ScAgSi (space group Pnma, No. 62); r2SCAN; states at the Fermi level 0.12 per eV per atom
LaAgAl4Ge2 (space group R-3m); r2SCAN; states at the Fermi level 0.20 per eV per atom